Formula; Space group; Case; Method; Remark; Result
okayamalite (Ca2SiB2O7); -; P substitutional on Si (P_Si); r²SCAN with HSE06 band edges; -; spectral width of the emission at T = 300 K (h⁺ capture, initial q = -2) 0.94 eV
lanthanum oxyselenide (La2O2Se); No. 164; missing O atom (v_O); r²SCAN with HSE06 band edges; further charges may be stable; PL FWHM (300 K, electron capture, initial charge +2) 0.44 eV